Calculated properties

[r2SCAN's bands fitted to HSE06's (with spin-orbit coupling)] monoclinic Ag3Cu8AuO6 (C2/m, #12), temperature: 600, bands: hse06, doping: 19: band gap (+) or band overlap (−) of the band structure used, in HSE06 with SOC = 1.79 eV
[r2SCAN's bands fitted to HSE06's (with spin-orbit coupling)] trigonal HfMoTe2S2 (P-3m1, #164), temperature: 300, bands: hse06, doping: 20: band gap (+) or band overlap (−) of the band structure used, in HSE06 with SOC = 0.05 eV
[r2SCAN's bands fitted to HSE06's (with spin-orbit coupling)] cubic Lu3Au3Sb4 (I-43d, #220), temperature: 300, bands: hse06, doping: 19: band gap (+) or band overlap (−) of the band structure used, in HSE06 with SOC = 0.90 eV
[r2SCAN's bands fitted to HSE06's (with spin-orbit coupling)] triclinic TlRh5S8 (P-1, #2), temperature: 600, bands: hse06, doping: 19: band gap (+) or band overlap (−) of the band structure used, in HSE06 with SOC = 1.22 eV
[r2SCAN's bands fitted to HSE06's (with spin-orbit coupling)] tetragonal CdSb2 (I4_122, #98), temperature: 600, bands: hse06, doping: 19: band gap (+) or band overlap (−) of the band structure used, in HSE06 with SOC = 0.34 eV
[r2SCAN's bands fitted to HSE06's (with spin-orbit coupling)] Cs2MgHgBr6 (Fm-3m), temperature: 600, bands: hse06, doping: 21: band gap (+) or band overlap (−) of the band structure used, in HSE06 with SOC = 1.63 eV
[r2SCAN's bands fitted to HSE06's (with spin-orbit coupling)] hexagonal trilithium nitride (P6/mmm, #191): band gap (+) or band overlap (−) of the band structure used, in HSE06 with SOC = 1.95 eV
[r2SCAN's bands fitted to HSE06's (with spin-orbit coupling)] Pb7Bi4Te11Se2 (P-1), temperature: 600, bands: hse06, doping: 19: band gap (+) or band overlap (−) of the band structure used, in HSE06 with SOC = 0.48 eV
[r2SCAN's bands fitted to HSE06's (with spin-orbit coupling)] dimorphite (As4S3) (Pnma), temperature: 600, bands: hse06, doping: 21: band gap (+) or band overlap (−) of the band structure used, in HSE06 with SOC = 2.77 eV
[r2SCAN's bands fitted to HSE06's (with spin-orbit coupling)] rhombohedral BiGeTe3 (R-3, #148), temperature: 900, bands: hse06, doping: 20: band gap (+) or band overlap (−) of the band structure used, in HSE06 with SOC = 0.16 eV
[r2SCAN's bands fitted to HSE06's (with spin-orbit coupling)] orthorhombic BaSr2PbTe4 (Cmmm, #65), temperature: 600, bands: hse06, doping: 21: band gap (+) or band overlap (−) of the band structure used, in HSE06 with SOC = 2.18 eV
[r2SCAN's bands fitted to HSE06's (with spin-orbit coupling)] monoclinic PbSn3Se4 (P2_1/m, #11), temperature: 900, bands: hse06, doping: 19: band gap (+) or band overlap (−) of the band structure used, in HSE06 with SOC = 1.01 eV